Calculated properties

Within binary-encounter-Bethe (BEB) theory on G0W0 levels//ωB97X-D3(BJ), gaseous SO2 (name: sulfur dioxide) (remark: not checked against measurements) is found to have a k$_{iz}$ (Maxwellian, T$_e$ = 2 eV) of 3.7e-17 m³/s, a k$_{iz}$ (Maxwellian, T$_e$ = 3 eV) of 4.7e-16 m³/s, a k$_{iz}$ (Maxwellian, T$_e$ = 5 eV) of 4.3e-15 m³/s and a k$_{iz}$ (Maxwellian, T$_e$ = 10 eV) of 2.9e-14 m³/s.
gaseous Hf(NCO)4 (name: tetrakis(isocyanato)hafnium) was studied in binary-encounter-Bethe (BEB) theory on G0W0 levels//ωB97X-D3(BJ) (remark: not checked against measurements), where its k$_{iz}$ (Maxwellian, T$_e$ = 2 eV) equals 2.4e-16 m³/s, its k$_{iz}$ (Maxwellian, T$_e$ = 3 eV) equals 2.5e-15 m³/s, its k$_{iz}$ (Maxwellian, T$_e$ = 5 eV) equals 2e-14 m³/s and its k$_{iz}$ (Maxwellian, T$_e$ = 10 eV) equals 1.2e-13 m³/s.
Within binary-encounter-Bethe (BEB) theory on G0W0 levels//ωB97X-D3(BJ), gaseous La(OH)(OiPr)2 (name: hydroxodiisopropoxolanthanum) (remark: not checked against measurements) is found to have a k$_{iz}$ (Maxwellian, T$_e$ = 2 eV) of 8.1e-16 m³/s, a k$_{iz}$ (Maxwellian, T$_e$ = 3 eV) of 6.4e-15 m³/s, a k$_{iz}$ (Maxwellian, T$_e$ = 5 eV) of 4e-14 m³/s and a k$_{iz}$ (Maxwellian, T$_e$ = 10 eV) of 2.1e-13 m³/s.
gaseous SiMe2Cl (name: chlorodimethylsilicon) was studied in binary-encounter-Bethe (BEB) theory on G0W0 levels//ωB97X-D3(BJ) (remark: not checked against measurements), where its k$_{iz}$ (Maxwellian, T$_e$ = 2 eV) equals 4.4e-16 m³/s, its k$_{iz}$ (Maxwellian, T$_e$ = 3 eV) equals 3.2e-15 m³/s, its k$_{iz}$ (Maxwellian, T$_e$ = 5 eV) equals 2e-14 m³/s and its k$_{iz}$ (Maxwellian, T$_e$ = 10 eV) equals 9.9e-14 m³/s.